Simulation summary

formula & symmetry & functional & 1D u_rms(Te) at 298 K (r2SCAN) [Å] \\
\hline
Os2IrTe6 & Pbca & r²SCAN, harmonic & 0.063 \\